Calculated properties

crystal  space group  case  functional  result  experimental value
CrNi2  C2/m  -  r2SCAN  mass density 8.27 g/cm^3; decomposition energy (negative if stable) 131 meV/atom; E_coh per atom 4.11 eV per atom; N(EF) 0.85 per eV per atom  -
Ni29Al5P5  Pmmm  -  r2SCAN  volume 11 Å3/atom  -
Mn2PtB2  No. 65  -  r2SCAN  total magnetic moment per atom 0.0 Bohr magnetons per atom  -
SrBe3O4  No. 190  -  DD-r2SCANH with spin-orbit coupling  calculated band gap Eg 7.4 eV  -
Ti2GaO  No. 194  (21-30) surface  r2SCAN  vacuum work function 3.4 eV  -
nickel(IV) oxide  No. 227  (311) surface, non-spin-polarized  r2SCAN+U  specific surface energy 1.8 J m⁻²  -
Sr4HfIr2TaO12  No. 148  Va_O^0 center  r2SCAN  ΔM_tot per vacancy -0.02 Bohr magnetons  -
BiScTe3  No. 160  -  the study of doping limits (r2SCAN+rVV10, against HSE06's band edges)  depth of the n-type pinning level below the bottom of the conduction band 0.67 eV; EF − EV at the p-type doping limit -0.32 eV  -
RhPO4  Pnma  (010) surface  r2SCAN  specific surface energy 1.5 J m⁻²  -
ScRhSe  No. 216  -  r2SCAN  bulk modulus K 125 GPa  -
CaMg3Te4  No. 164  -  r2SCAN+rVV10  modulus of rigidity (G) 7 GPa; Young's modulus of elasticity 20 GPa  -
Al7Sb5Te3  No. 160  -  HSE06  calculated direct band gap 1.61 eV  -
Bi4O7  No. 2  -  r2SCAN+rVV10  mass density 9.32 g/cm^3; decomposition energy (negative if stable) -9 meV/atom; E_coh per atom 4.00 eV per atom  -
trisilicon tetranitride  No. 176  -  r2SCAN  mass density 3.07 g/cm^3; decomposition energy (negative if stable) 68 meV/atom; E_coh per atom 5.95 eV per atom  Si3N4 (hexagonal): cohesive energy = 5.93 eV per atom (atomization energy from thermochemical data at 298 K); Si3N4 (α, P31c): density = 3.18 g/cm³ (x-ray diffraction)
Ag2CdSnSe2S2  No. 5  -  r2SCAN+rVV10  mass density 5.39 g/cm^3; decomposition energy (negative if stable) 16 meV/atom; E_coh per atom 3.25 eV per atom  -
ScCo3B2  No. 191  non-spin-polarized  r2SCAN  mass density 6.72 g/cm^3; E_coh per atom 5.55 eV per atom; N(EF) 0.497 per eV per atom  -
Sc2Cd3Sn3  No. 193  -  r2SCAN  mass density 6.67 g/cm^3; E_coh per atom 2.87 eV per atom; N(EF) 0.40 per eV per atom  -
BaLa3Ga4  No. 11  -  r2SCAN+rVV10  mass density 5.96 g/cm^3; decomposition energy (negative if stable) 41 meV/atom; E_coh per atom 3.99 eV per atom; N(EF) 0.61 per eV per atom  -
Ca2Ni14B  No. 136  -  r2SCAN  bulk modulus K 153 GPa  -
C15 Laves phase BaPd2  No. 227  (111) surface  r2SCAN  vacuum work function 2.2 eV  -
Sr2LaTaO6  No. 14  (100) surface  the study of adsorption in HSE06+D4 (starting from r2SCAN's structures)  HSE06-D4 Ead of H 0.67 eV  -
Ho14Si4As13  No. 164  -  r2SCAN  modulus of rigidity (G) 58 GPa; Young's modulus of elasticity 141 GPa  -
Ca2CuAl2Si3  P3m1  -  r2SCAN  modulus of rigidity (G) 37 GPa; Young's modulus of elasticity 92 GPa  -
RuBe8Ge7P16  P-4  -  r2SCANh  calculated fundamental gap including spin–orbit effects 1.11 eV; mass density 3.53 g/cm^3; decomposition energy (negative if stable) 60 meV/atom  -